First-principles data

Crystal  System  Method  Remark  Result
3C-SiC (F-43m) with Zn on 3.12% of the C sites (1.5×10²¹ cm⁻³)  periodic array of neutral dopants, at the undoped r2SCAN lattice, no spin-orbit coupling  LAK on r2SCAN geometries  not checked against measurements; the valence band edge is ill-defined  computed lowest minority-spin in-gap impurity band centre, E − E_VBM 1.79 eV; computed lowest minority-spin in-gap impurity band, lower edge relative to the valence band maximum 1.67 eV; computed lowest spin-minority gap impurity band, upper edge above the VBM 2.07 eV; occupancy of the lowest minority-spin impurity band in the band gap 89 %; localization on Zn of the lowest minority-spin impurity band in the gap 28 %; proportion of the lowest in-gap impurity band localised on the neighbours of Zn (minority spin) 32 %
β-Ga2O3 (C2/m) with Se on 4.17% of the Ga sites (1.6×10²¹ cm⁻³)  periodic array of neutral dopants, site beside 4 O, at the undoped r2SCAN lattice, site symmetry m, no spin-orbit coupling  DFT (r2SCAN)  not checked against measurements; another form is close in energy, and other methods may prefer it  computed lowest minority-spin in-gap impurity band centre, E − E_VBM 0.94 eV; computed lowest minority-spin in-gap impurity band, lower edge relative to the valence band maximum 0.62 eV; computed lowest spin-minority gap impurity band, upper edge above the VBM 1.04 eV; occupancy of the lowest minority-spin impurity band in the band gap 100 %; localization on Se of the lowest minority-spin impurity band in the gap 16 %; proportion of the lowest in-gap impurity band localised on the neighbours of Se (minority spin) 65 %
P63mc phase of GaN incorporating 1.2×10²¹ Ca atoms per cm³ in place of 2.78% of its Ga atoms  periodically repeated neutral dopants, lattice constants fixed at the undoped r2SCAN values, no SOC  HSE06 on r2SCAN geometries  not checked against measurements; the valence band edge is ill-defined  computed lowest minority-spin in-gap impurity band centre, E − E_VBM 0.18 eV; computed lowest minority-spin in-gap impurity band, lower edge relative to the valence band maximum 0.09 eV; computed lowest spin-minority gap impurity band, upper edge above the VBM 0.46 eV; occupancy of the lowest minority-spin impurity band in the band gap 85 %; localization on Ca of the lowest minority-spin impurity band in the gap 7 %; proportion of the lowest in-gap impurity band localised on the neighbours of Ca (minority spin) 49 %